First-principles data

With PBEsol, we obtain for cubic lanthanum aluminium oxide (uniaxial strain ε = -3% along [111]) a lattice parameter a of 3.750 Å, a density of 6.743 g cm⁻³, an avg. NN distance rNN of 2.024 Å, a shortest O–neighbor distance in the first coordination shell of 1.875 Å, a longest O bond length in the first coordination shell of 1.875 Å and an average lateral strain of 0.624 %. Measurements on unstrained LaAlO3 (perovskite, Pm-3m) find a = 3.78 Å. Measurements on unstrained LaAlO3 (pseudocubic perovskite, R-3c) find a density of 6.51 g/cm³ (single crystal, 298 K).
Calculations on hexagonal AlGa2BN4 [P-6m2] with rev-vdW-DF2 yield a lattice parameter a of 3.060 Å, a cell length c of 13.99 Å, a density of 3.414 g cm⁻³ and an avg. NN distance rNN of 1.767 Å.